DFT results

In the lab, Ni2TiSn (Fm-3m) shows a band gap of 0 eV (Heusler, a metal, no gap). full-Heusler Ni2TiSn was studied in DFT (r2SCAN), where its calculated energy gap equals 0.00 eV.

RhAuAl4 [I41/amd] was studied in DFT (r2SCAN), where its atomic volume equals 17.4 Å³/atom.